DFT results

When NbScS2Se2 (space group Pm) is calculated with PBE+D3(BJ), the mean density of states in a window of roughly ±0.4 eV centred on EF is 0.227 states/eV per atom.
When a neutral Hf-on-Ge antisite in Hf2Ge (space group I4/mcm) (under -2% of biaxial strain in the (001) plane, 24-atom cell) is calculated with DFT (LDA), the mean density of states in a window of roughly ±0.4 eV centred on EF is 0.614 states/eV per atom.
When Cd substituting for Li in LiFeP (space group P4/nmm) (12.5% Cd) is calculated with DFT-PBEsol, the mean density of states in a window of roughly ±0.4 eV centred on EF is 0.436 states/eV per atom.
We ran DFT (LDA) on the point defect As_Si in C54 titanium disilicide (+2.4% biaxial strain in the (001) plane, 1/24 doping) and found that its mean density of states in a window of roughly ±0.4 eV centred on EF is 0.350 states/eV per atom.